Computed values

crystal & space group & theory & bulk elastic modulus [GPa] \\
\hline
NiGe2O6 & P42/mnm & r2SCAN+rVV10 & 258 \\
InAlBr6 & R3 & r2SCAN+rVV10 & 18 \\